DFT results

GaAlPSb, (112̄0)-oriented slab, ~8 Å thick, indexed on the ordered crystal's axes, outermost Sb replaced by Bi
functional: r2SCAN
E_vac − E_CBM: 3.65 eV

germanium-IV (1 1 0) surface, H-terminated 4.9 Å slab
functional: r2SCAN
surface formation energy with respect to the bulk and H₂ molecules: 0.288 J m⁻²

monoclinic Ta₂WC₃ in P2₁/m, neutral Va_W, 24-atom simulation cell
functional: PBEsol
density of electronic states g(E) within roughly 0.4 eV on either side of the Fermi level: 0.294 states/eV per atom

TiSiGe in P2/c, (001) surface, 6.0 Å film
functional: r2SCAN
specific surface energy: 1.69 J m⁻²

hexagonal In₂GaAlO₆ in P6̄m2, N_O (next to 1 Al), 1/24 substitution
functional: LDA
a-axis lattice constant: 3.260 Å
c: 11.89 Å
d_avg (doped site to nearest atom): 1.894 Å
ΔV/V (per-atom volumes): 0.432 %

3C-SiC in F-43m, (110) surface, 6.2 Å film, hydrogen-capped
functional: PBE
calculated band gap Eg: 2.50 eV
measured: bulk SiC (cubic, F-43m): band gap 2.39 eV (300 K)

rhombohedral YIn₂AlO₆ in R3
functional: PBE
remark: doubtful
direction-averaged hole mass mh (harmonic mean): 2.019 m0

trigonal InGaAlAs₃ (112̄0) surface in P3m1, 4.2 Å thin film
functional: HSE06@PBE
calculated band gap Eg: 2.35 eV

orthorhombic MgZn₃S₃Se in Amm2
functional: PBE
cell volume per atom: 21.7 Å^3/atom

trigonal Ga₅AlN₆ in P3m1, Ge_N (site 1 of 6), 1/24 substitution
functional: PBEsol
a-axis lattice constant: 3.194 Å
c: 15.73 Å
⟨dNN⟩ (dopant site, 4-fold coordination): 2.239 Å
ΔV/V (per-atom volumes): 3.351 %

rhombohedral NaLiTa₂O₆ in R3
functional: RPBE
remark: doubtful: it relaxed to a cell whose proportions differ from the given one's by over 8%
me*: 2.67 m0

rhombohedral PdHfO₃ (112̄0) surface in R3̄, 11.0 Å thin film
functional: PBE
distance between the top and bottom atomic planes of the slab: 10.31 Å

orthorhombic RuCuAl₁₂ in Amm2, Zn_Al (next to 9 Al and 2 Ru), 1/48 substitution
functional: PBE
remark: doubtful: it includes the strain energy of another functional's geometry
substitution energy E_sub: 0.17 eV

CoNiCu in P3m1, (11-20) surface, 6.2 Å film
functional: PBEsol
specific surface energy: 2.49 J m⁻²

trigonal GaAlN₂ in P3m1, C_N (site 6 of 6), 1/24 substitution
functional: r2SCAN
a-axis lattice constant: 3.136 Å
c: 15.45 Å
⟨dNN⟩ (dopant site, 4-fold coordination): 1.951 Å
ΔV/V (per-atom volumes): 0.540 %

cubic TaMn₂Al (1 1 0) surface in Fm3̄m, 8.4 Å thin film
functional: LDA
vacuum work function: 4.62 eV

trigonal SnSi₇C₄Ge₄ in P3m1
functional: GFN1-xTB (tight binding)
elastic stiffness constant C33: 229.1 GPa
elastic stiffness constant C44: 40.29 GPa

trigonal Zn₂PCl in P3m1
functional: PBEsol+D3(BJ)
cell volume per atom: 21.2 Å^3/atom

HfTiSi₂, (010)-oriented slab, ~10 Å thick, indexed on the ordered crystal's axes, outermost Hf replaced by Ta
functional: PBE
magnetic moment per atom: 0.04 μ_B/atom

Ti3MoN2 in Imm2
functional: PBEsol
formation energy per atom: -1.23 eV per atom

MoSiC2 in P-4m2, neutral C-on-Si antisite, under +1% of biaxial strain in the (001) plane (on the ordered crystal's own axes), 32-atom cell
functional: PBE
mean outward displacement of first-shell atoms from the defect site: -0.317 Å
largest host-atom relaxation distance: 0.318 Å

trigonal In₂AlSb₃ (112̄0) surface in P3m1, 4.5 Å thin film
functional: PBEsol
specific surface energy: 0.41 J m⁻²

rhombohedral Cu₂SnMoS₆ in R3, neutral Va_Cu (3-fold site), 30-atom simulation cell
functional: PBE
mean outward displacement of first-shell atoms from the defect site: -0.020 Å
largest host-atom relaxation distance: 0.201 Å

rhombohedral LiScS₂ (112̄0) surface in R3̄m, 5.5 Å thin film
functional: PBE
E_vac − E_CBM: 3.85 eV